[DD-r²SCANH] In2SeS (space group Pmn21): computed band-gap energy = 2.10 eV
[GW (G₀W₀@r²SCAN)] Zn3BeS4 (space group P-4m2, No. 115): computed band-gap energy = 4.17 eV
[HSE06] aluminium nitride (space group Fm-3m, No. 225), -1% biaxial strain in the (110) plane: computed band-gap energy = 6.04 eV; vs experimental value: unstrained AlN (P63mc): band gap = 6.02 eV (298 K, direct)
[HSE06] InTlFr2Cl6 (space group Fm-3m, No. 225): computed band-gap energy = 3.62 eV
[HSE06] Co2MoTi3 (space group Fmm2, No. 42): computed band-gap energy = 0.00 eV
[HSE06] SnMg3Te4 (space group P4/mmm, No. 123): computed band-gap energy = 0.00 eV
[evGW0@r²SCAN] AlNbO4 (space group P2/c), +1% biaxial strain in the (100) plane: computed band-gap energy = 5.17 eV
[rVV10] D022 vanadium trialuminide (space group I4/mmm, No. 139), +2.25% shear strain between [100] and [001]: computed band-gap energy = 0.00 eV
[DD-r²SCANH] ScCaKF6 (space group P-6, No. 174): computed band-gap energy = 11.77 eV
[r2SCAN] Mg3ZnO4 (space group C2/m), at 6 GPa: computed band-gap energy = 4.31 eV
[DD-PBE0] silicon(IV) sulfide (space group P6_322, No. 182): computed band-gap energy = 2.98 eV
[HSE06] Ta4GeSi7 (space group P4mm, No. 99): computed band-gap energy = 0.00 eV
[vdW-DF3-opt2] SnZrTiSe6 (space group R3, No. 146): computed band-gap energy = 0.00 eV
[QSGW] SrLiAs (space group P-6m2, No. 187), on the lattice of LiSrP: computed band-gap energy = 1.65 eV
[vdW-DF-cx] SnPb4S4Se (space group R-3m, No. 166), +1% biaxial strain in the (0001) plane: computed band-gap energy = 0.00 eV
[HSE06] Al4ScLuS8 (space group C2/m, No. 12), on the lattice of LuScIn4S8: computed band-gap energy = 0.00 eV